Computed values

Q: What does BEEF-vdW give for a neutral He interstitial in HfTi2N4 [Cmcm] (42-atom cell)?
A: The density of states within about 0.4 eV of the Fermi level is 0.095 states/eV per atom.

Task: estimate the BEEF-vdW result for the neutral gallium vacancy in Ba3Zn4Ga2 [C2/m] (27 atoms/cell).
Answer: density of states within about 0.4 eV of the Fermi level 0.865 states/eV per atom

Q: What does DFT (PBEsol) give for neutral antisite cobalt on the zinc sublattice in CoZnO2 [Pc] (32 atoms/cell)?
A: The density of states within about 0.4 eV of the Fermi level is 0.509 states/eV per atom, the spin polarisation near the Fermi level is -9.91 %, the net spin moment of the cell is 2.974 μB and the largest spin moment on one atom is 2.152 μB.

Q: What does rev-vdW-DF2 give for Ca2Rh3As [R-3m]?
A: The density of states within about 0.4 eV of the Fermi level is 0.555 states/eV per atom.

Q: What does DFT (PBEsol) give for a silver-for-zinc substitution (next to 4 Mn and 8 Zn) in MnAuZn6 [P4/mmm] (Ag doping level: 16.7%)?
A: The density of states within about 0.4 eV of the Fermi level is 0.367 states/eV per atom, the spin polarisation near the Fermi level is -26.88 %, the net spin moment of the cell is 3.259 μB and the largest spin moment on one atom is 3.340 μB.

Task: estimate the vdW-DF3-opt2 result for Pd3AgCu2 [P-3m1].
Answer: density of states within about 0.4 eV of the Fermi level 0.556 states/eV per atom

Task: estimate the DFT (PBEsol) result for Hf2Zr2PtCu [Pm].
Answer: density of states within about 0.4 eV of the Fermi level 0.689 states/eV per atom and energy of mixing from Hf4PtCu and Zr4PtCu in the Cmmm structure 2.257 meV/atom

Task: estimate the r2SCAN+rVV10 result for neutral antisite tungsten on the selenium sublattice (site 2 of 2) in NbW3S4Se4 [P-6m2] (36 atoms/cell).
Answer: density of states within about 0.4 eV of the Fermi level 0.259 states/eV per atom

Task: estimate the optB88-vdW result for the neutral nitrogen vacancy in Sc2NS [P6_3/mmc] (32 atoms/cell).
Answer: density of states within about 0.4 eV of the Fermi level 0.417 states/eV per atom

Q: What does DFT (PBEsol) give for a potassium-for-barium substitution in BaMgAu [P-6m2] (1-in-8 replacement)?
A: The density of states within about 0.4 eV of the Fermi level is 0.687 states/eV per atom.

Task: estimate the SCAN result for Ca2CdSbBr3 [P4/mmm].
Answer: density of states within about 0.4 eV of the Fermi level 0.174 states/eV per atom

Task: estimate the r2SCAN+D3(BJ) result for the neutral tin vacancy in YAlSn2 [P4/mmm] (32 atoms/cell).
Answer: density of states within about 0.4 eV of the Fermi level 0.440 states/eV per atom